| Formula | Space group | Functional | Formation energy [eV/atom] |
|---|---|---|---|
| quaternary Heusler CrFeCoGe | F-43m | DFT (PBEsol) | -0.1 |